Calculated properties

Formula & Space group & Case & Theory & Remark & Result \\
\hline
Mg12Zn7Al2 intermetallic & No. 147 & - & r2SCAN meta-GGA & - & volumetric mass density 3.42 g/cc; energy above the convex hull of competing phases 40 meV per atom; cohesive energy 1.86 eV per atom; DOS(EF) 0.34 per eV per atom \\
LiLa2LuSi2O8F2 & P21 & - & r2SCAN meta-GGA & - & G-modulus 49 GPa; tensile modulus 127 GPa \\
Sr16AgZr7O32 (strontium silver zirconium oxide) & No. 2 & - & r2SCAN0 & the magnetic order is undecided & maximum atomic magnetic moment μ_max 0.42 μ_B; μ_0M_s 0.01 T \\
Mn5O4 (manganese oxide) & No. 8 & (201) surface & r2SCAN meta-GGA & - & E_surf 0.61 J m-2 \\
TiSi (titanium silicide) & No. 63 & - & r2SCAN meta-GGA & - & bulk modulus B 154 GPa \\
Zr2HfCa2C3O2 & No. 139 & - & r2SCAN meta-GGA & - & bulk modulus B 170 GPa \\
Sc3AsS3 & No. 76 & - & r2SCAN meta-GGA & - & volume 21.2 Å^3/atom \\
LiY2CuSe4 & Pmn21 & - & r2SCAN meta-GGA & - & volumetric mass density 4.86 g/cc; energy above the convex hull of competing phases 32 meV per atom; cohesive energy 4.64 eV per atom \\
Lu2CoMnO6 (lutetium cobalt manganese oxide) & No. 14 & - & HSE06 hybrid DFT & - & computed minimum vertical gap between the valence and conduction bands 3.30 eV; volumetric mass density 8.74 g/cc; energy above the convex hull of competing phases 15 meV per atom \\
Pb3W2Te7 (lead tungsten telluride) & No. 1 & - & r2SCAN+rVV10 & - & formation enthalpy -0.25 eV per atom \\
Bi2GeTe5 & No. 2 & neutral germanium vacancy, germanium-rich environment & r2SCAN+rVV10 & - & defect formation energy 0.32 eV \\
GdCN2F & No. 62 & - & r2SCAN meta-GGA & - & volume 14.0 Å^3/atom \\
OsPd11Au4Sn16 intermetallic & No. 164 & - & r2SCAN meta-GGA & - & volumetric mass density 10.18 g/cc; energy above the convex hull of competing phases 31 meV per atom; cohesive energy 4.08 eV per atom; DOS(EF) 0.39 per eV per atom \\
Mo2Ti2GeC3 & No. 194 & - & r2SCAN meta-GGA & - & formation enthalpy -0.57 eV per atom \\
Al2TeS2 & No. 109 & - & r2SCAN+rVV10 & - & formation enthalpy -1.02 eV per atom \\
AlZn5Cu12LaGe5Se24 & No. 5 & - & HSE06 hybrid DFT & - & volume 22.7 Å^3/atom \\
Zr2O3Te & No. 129 & - & HSE06 hybrid DFT & - & computed energy band gap 1.47 eV \\
Ba2GaTaO6 (barium gallium tantalum oxide) & No. 225 & - & PBE0 & - & formation enthalpy -2.85 eV per atom \\
Ta2W9N18 (tantalum tungsten nitride) & No. 189 & - & r2SCAN meta-GGA & - & magnetic moment per atom 0.00 μB per atom \\
FeCo2 intermetallic & No. 69 & - & r2SCAN meta-GGA & - & bulk modulus B 200 GPa \\
Zr3FeAl5 intermetallic & No. 164 & (11-20) surface & r2SCAN meta-GGA & - & E_surf 1.91 J m-2 \\
MoGa2 intermetallic & No. 70 & (111) surface & r2SCAN meta-GGA & - & workfunction 4.69 eV \\
NaLaTi3Bi5 intermetallic & No. 12 & - & r2SCAN+rVV10 & - & G-modulus 17 GPa; tensile modulus 45 GPa \\
Zr2Sc2CuRbF16 & No. 2 & - & derived from HSE06, and from the study of self-trapping (r2SCAN, with the carrier's self-interaction removed), with any spin-orbit correction & - & computed band gap (including any spin-orbit correction) minus the self-trapped hole level depth 1.63 eV \\